- bilayer model 2 of a-SiO$_2$ on top of a-InGaZnO$_4$, Zn atom (bonded to 4 O at 1.86 to 2.21 Å; 2.7 Å from the defect's centre; 1.2 Å into the amorphous InGaZnO4 from the interface) at an O vacancy with added N (charge +5; 2.8 Å into the amorphous InGaZnO4 from the interface) in a stack: HSE06 hybrid DFT (remark: one small model of the interface; includes a wider rearrangement of the stack; an unsure alignment; atoms move off their sites; the defect has rebonded away from its first site) intrinsic-atomic-orbital (IAO) charge of Zn (ground state) 1.54 e